Calculated properties

compound	space group	case	method	remark	result
bare TiN(100)	-	surface N atom (bonded to 5 Ti, and to C of the adsorbate; level with the adsorbate-free surface's top heavy atom) beside intact adsorbed COS, coverage 0.86 per nm²	r2SCAN ΔSCF on r2SCAN+rVV10 geometries	its lab check passed, but had no case like this	core-level N 1s binding energy (from the Fermi level, calibrated to one measured line) 397.95 eV; core-level N 1s binding-energy shift (relative to the substrate's own line) 0.73 eV; initial-state part of the N 1s shift (relative to the substrate's own line) 0.31 eV; final-state (screening) part of the N 1s shift (relative to the substrate's own line) 0.42 eV
reaction SiH₂(SiH₃)-SiH₃ + HF₂⁻ (Si-Si cleavage, aqueous, Si cluster model)	-	1 further explicit water, etchant at 1 mol/L, associative path	r2SCAN-D4/SMD//B3LYP-D4	this method missed its lab check; with so few waters the separated reactants lie too high, so the etchant seems too reactive	Gibbs energy of the reactant complex relative to the separated reactants (25 °C) 32.8 kJ/mol; Gibbs energy of the first transition state relative to the separated reactants (Si-F forms, 25 °C) 65.1 kJ/mol; Gibbs energy of the intermediate relative to the separated reactants (adduct, 25 °C) 61.7 kJ/mol; Gibbs energy of the second transition state relative to the separated reactants (Si-Si breaks and 2 H transfers, 25 °C) 101.7 kJ/mol; Gibbs energy of the product complex relative to the separated reactants (25 °C) -53.2 kJ/mol
a free-standing (001) film of 6 cation layers cut from monoclinic (P21/c) ZrO2	-	2×1 cell, bare, doped with 1 Ti for Zr per 54 Å² cell, dopants in the outermost cation layer	r2SCAN+rVV10	not checked against measurements	mean effective coordination number of Ti 4.2; mean bond length of Ti 1.874 Å; mean Bader charge of Ti 2.25 e; mean change in the bond vectors far from the dopants 0.00 Å
theta-Al₂O₃	-	(N_O + Hᵢ) complex, charge +1, spin 1/2, on the O site with 3 Al at a mean 1.79 Å, about C1 symmetry, nucleus: Al with 3 O at 1.75 to 1.79 Å and 1 N at 1.83 Å, 1.83 Å from the atom with the most spin	PBEsol on HSE06 geometries	this charge is never the stable one	quadrupole coupling eQVzz/h of ²⁷Al 5.71 MHz; net spin on the atom (in its Voronoi cell) 0.004 electrons
N(CH₃)₃* → CH₃N(CH₂)CH₃* + H* on Al/Ru-terminated RuAl(110)	-	-	optB88-vdW//rev-vdW-DF2	not checked against measurements	reaction energy (each species adsorbed separately) -0.07 eV
(2×2) phase of fcc-site O on Ir(111) at 1/4 ML coverage	-	surface Ir atom (bonded to O and 9 Ir, and to Cl of the adsorbate; 1.2 Å below the adsorbate-free surface's top heavy atom) beside reacted MoOCl4 (split into Cl3MoO (on Ir and O) and Cl (on Ir)), coverage 0.98 per nm²	RPBE ΔSCF on r2SCAN+rVV10 geometries	its lab check passed, but had no case like this; other products may be lower	core-level Ir 4f7/2 binding energy (from the Fermi level, calibrated to one measured line) 60.73 eV; core-level Ir 4f7/2 binding-energy shift (relative to the substrate's own line) -0.08 eV
amorphous In-Ga-Zn-O (In:Ga:Zn = 2:1:1)	-	In atom (bonded to 6 O; to 7 O without the defect; 2.25 Å from the defect) at an O vacancy holding one H (charge +1; as H on metal; the missing O was bonded to 3 In and 1 Zn; nearest metals In at 2.0 Å, Zn at 2.0 Å, In at 2.3 Å, In at 2.4 Å and Ga at 3.2 Å)	r2SCAN	such values missed their lab check, which had only other elements; a learned potential made the glass	quadrupole coupling C_Q of ¹¹⁵In 211 MHz; field-gradient asymmetry η 0.80
a-SiO₂ with OH coverage of 4.1 nm⁻²	-	surface O atom (bonded to H and Si, and to Nb of the adsorbate; level with the adsorbate-free surface's top heavy atom) beside the adsorbed product of the step O-H* + O-NbF4* → (O)2NbF3* + HF (earlier: NbF5 monomer binds at O-H and loses F as HF), coverage 0.69 per nm²	HSE06 ΔSCF on r2SCAN+rVV10 geometries	its lab check passed, but had no case like this; one small patch, and a learned potential made the glass; the surface is metastable, as it has a lower form; the product may have lower forms	core-level O 1s binding energy (from the vacuum level of the adsorbate-free surface, calibrated to one measured line) 540.07 eV; core-level O 1s binding-energy shift (relative to the substrate's own line) 1.90 eV
SiH₂CH₂CHCH₂* → CH₂CHCH₂* + SiH₂* on the Ni/Si-terminated NiSi(010) surface (b < a < c)	-	-	harmonic transition-state theory on r2SCAN+rVV10//rev-vdW-DF2	the same calculation in rev-vdW-DF2 missed its lab check on barriers	log10 of the forward rate constant in s⁻¹ (200 °C) 2.8; log10 of the forward rate constant in s⁻¹ (300 °C) 4.6; log10 of the forward rate constant in s⁻¹ (400 °C) 5.9; log10 of the backward rate constant in s⁻¹ (300 °C, per site at unit coverages) 2.2
rutile SnO2	P42/mnm	Fe on Sn's site, net spin 4 μB at charge 0 and 5 μB at charge -1	r2SCAN	such energies were too low in their lab check	vertical emission energy if radiative (electron capture at charge 0) 0.06 eV; vertical photoionization energy (hole release from charge 0) 1.72 eV
amorphous In-Ga-Zn oxide (In:Ga:Zn = 2:1:3)	-	O atom (neighbours Zn at 2.00 Å (which has 4 O), In at 2.12 Å (5 O), In at 2.20 Å (4 O), Zn at 2.27 Å (5 O); 2.88 Å from the defect) at an O vacancy (charge 0; the missing O was bonded to 3 In and 1 Zn; nearest metals Zn at 1.9 Å, In at 1.9 Å, In at 2.1 Å, In at 2.3 Å and Ga at 3.3 Å)	r2SCAN with a full core hole	such values missed their lab check; a learned potential made the glass	shift of the onset of the O K-edge absorption (relative to the same atom without the defect) -0.86 eV; shift of the centroid of the O K-edge absorption (relative to the same atom without the defect) 0.05 eV
Zn₂SnO₄ (P₄₁₂₂) with Zr replacing 6.25% of the Zn atoms, i.e. 1.5×10²¹ Zr atoms per cm³	-	periodic array of neutral dopants, site beside 6 O, at the undoped r2SCAN lattice, site symmetry 2, no spin-orbit coupling	TASK on r2SCAN geometries	the same calculation in HSE06 missed its lab check; another form is close in energy, and other methods may prefer it	rise of the absorption edge (undoped host with as many electrons in rigid bands) 1.800 eV; optical effective mass (undoped host with as many electrons in rigid bands) 0.619 m_e; unscreened plasma energy (undoped host with as many electrons in rigid bands) 2.62 eV